- rhombohedral Hg4ZnSe5 [R3m]: PET-OMat-S (machine-learned potential) G_VRH 15.82 GPa, polycrystalline Young's modulus (Hill) 42.26 GPa, VRH Poisson's ratio 0.336, longitudinal sound speed in the polycrystalline material 2.993 km s⁻¹, transverse acoustic velocity v_T in polycrystalline form 1.488 km s⁻¹, Debye temperature from elastic constants 161.2 K